First-principles data

At the ωB97M-V//r2SCAN+rVV10 level, HfCl4 adsorbed on a full inhibitor layer of methanesulfonic acid (bound by MeSO3H + OH* → CH3SO3* + H2O; 3.4 per nm²) on amorphous SiO2 with 4.1 OH per nm² (1.45 nm² cell) (remark: not checked against measurements; one patch of a glass that a learned potential made; the slab has a lower form) shows an adsorption energy of the intact molecule, negative when bound of -1.51 eV.